DFT results

HSE06+D3(BJ) run on SbAt3 (R-3), sheet, 3 layers finished: EA = 4.10 eV
HSEsol run on MgCd2Se3 (Imm2), (010) surface, 6.4 Å film finished: EA = 3.77 eV
hybrid DFT (HSE06) run on NiO2, S atom occupying an O lattice site in a sheet, 1 out of 24 (remark: doubtful) finished: EA = 6.21 eV
HISS+SOC run on BaMg2As2 (I4/mmm), (100) surface, 4.3 Å film finished: EA = 2.30 eV
HSE12+SOC run on monoclinic Pt2SSe2Te (P2_1, no. 4), two-dimensional crystal, N = 3 layers (remark: doubtful) finished: EA = 4.73 eV
r2SCAN+rVV10 run on SiP, Al atom occupying a Si lattice site in a sheet, 1 out of 32 (remark: doubtful) finished: EA = 5.86 eV
HISS+SOC run on orthorhombic KPdH (Cmcm, no. 63), (100) surface plane, 10.9 Å thick film finished: EA = 2.07 eV
LDA+U run on tetragonal CaZrV2O8 (I-4m2, no. 119), (100) surface plane, 7.0 Å thick film finished: EA = 4.58 eV